Calculations on a Zn atom (bonded to 3 O; to 4 O without the defect; 1.69 Å from the defect) at an O vacancy holding one H (charge -1; as H on metal; the missing O was bonded to 2 In and 1 Zn; nearest metals Zn at 1.7 Å, In at 1.7 Å, In at 2.3 Å, Zn at 3.2 Å and In at 3.3 Å) in amorphous InGaZnO4 of low density (5.53 g/cm³) with r2SCAN meta-GGA (remark: not checked against measurements; a learned potential made the glass; metals trap two of the electrons, and in HSE06 such forms are almost never as stable as charge +1; without the cell's charged background, about 0.2 eV higher per unit of positive charge; with the core hole its sign may differ) yield a Zn 1s BE shift (initial state only) vs. mean Zn BE of the defect-free film of 0.67 eV and a Zn 1s binding energy shift in the initial-state approximation, relative to the same atom without the defect of 0.63 eV.